Simulation summary

A vacancy of O next to a vacancy of Si in alpha-quartz SiO2 (P3221) (charge +1, spin 1/2, about C1 symmetry, nucleus: Si with 4 O at 1.58 to 1.89 Å, 2.84 Å from the atom with the most spin) was studied in r²SCAN on HSE06 geometries (remark: this charge is never the stable one; the isotropic part lacks core polarization), where its A<sub>iso</sub>(²⁹Si) equals 13.3 MHz and its ²⁹Si dipolar hyperfine coupling T (A∥ = a<sub>iso</sub> + 2T) equals -1.01 MHz. Within PBEsol on HSE06 geometries, Ga on Si's site next to interstitial C in diamond cubic Si (Fd-3m) (charge 0, spin 1/2, about C2v symmetry, nucleus: Si with 1 Ga at 2.32 Å and 3 Si at 2.33 to 2.34 Å, 3.51 Å from the atom with the most spin, mean of 2 alike) (remark: the isotropic part lacks core polarization) is found to have an A<sub>iso</sub>(²⁹Si) of -40.3 MHz and a ²⁹Si dipolar hyperfine coupling T (A∥ = a<sub>iso</sub> + 2T) of -3.91 MHz. Si on Hf's site in monoclinic HfO2 (P21/c) (charge -1, spin 1/2, about C1 symmetry, nucleus: Si with 3 O at 1.67 to 1.70 Å, part of the defect and with the most spin) was studied in r²SCAN on HSE06 geometries (remark: the isotropic part lacks core polarization), where its A<sub>iso</sub>(²⁹Si) equals -1740 MHz and its ²⁹Si dipolar hyperfine coupling T (A∥ = a<sub>iso</sub> + 2T) equals -59.6 MHz. C on Si's site next to interstitial H in 4H-SiC (P63mc) (4H polytype, charge 0, spin 1/2, on the hexagonal site of Si, about Cs symmetry, nucleus: Si with 4 C at 1.88 to 1.94 Å, 3.05 Å from the atom with the most spin, mean of 2 alike) was studied in PBEsol on HSE06 geometries (remark: the isotropic part lacks core polarization), where its A<sub>iso</sub>(²⁹Si) equals -25.0 MHz and its ²⁹Si dipolar hyperfine coupling T (A∥ = a<sub>iso</sub> + 2T) equals -1.51 MHz.